{"formula": "Cs₂KInI₄ (cesium potassium indium iodide)", "sg": "P2/m", "xc": "r²SCAN+rVV10 shifted to the HSE06 gap", "onset of direct absorption at 1 per μm [eV]": 3.70, "calculated onset above band gap [eV]": 0.18, "onset of direct absorption at 10 per μm [eV]": 4.10, "direct absorption at 589 nm [per μm]": 0.00, "efficiency of an ideal solar cell 0.5 μm thick by direct absorption [%]": 0.5}
{"formula": "VFePt2", "sg": "Pmmn", "xc": "r²SCAN", "net moment [μB per atom]": 0.40}
{"formula": "KScSe₂O₆", "sg": "Pnma", "xc": "r²SCAN", "mean Bader basin volume (K) [Å³]": 19.1, "mean Bader basin volume (Sc) [Å³]": 8.5, "mean Bader basin volume (Se) [Å³]": 16.3, "mean Bader basin volume (O) [Å³]": 15.4}
{"formula": "Nb-Au compound Nb₃Au₂", "sg": "I4/mmm", "xc": "r²SCAN", "energy of formation [eV per atom]": -0.14}